Crystal  Space group  Case  Method  Remark  Ionization energy (IE) calculated with a semilocal XC functional [eV]  Semilocal EA [eV]
InMgIO6  P321  (30-32) surface  r²SCAN+rVV10  about 1.6 eV more on a face of like energy  7.20  4.75
chalcopyrite CaGeN2  -  (110) surface  r2SCAN  -  4.52  1.20